Calculated properties

WMoSe2S2 in Pmma by r²SCAN → λ (r2SCAN, electron doping of 0.05 e/atom) 0.31, logarithmic moment ω$_{log}$ of the r2SCAN Eliashberg spectral function at a doping level of 0.05 e⁻/atom 19.2 meV, r2SCAN-based critical temperature for superconductivity in anisotropic theory under n-type doping of 0.05 electrons per atom 0.1 K, superconducting critical temperature T$_c$ with 0.05 added electrons per atom in r2SCAN 0.1 K